BiSbSe3 (#8)
functional: r²SCAN
remark: doubtful: it includes the strain energy of another functional's geometry
energy of mixing from Bi2Se3 and Sb2Se3 in the P-3m1 structure: -2.525 meV/atom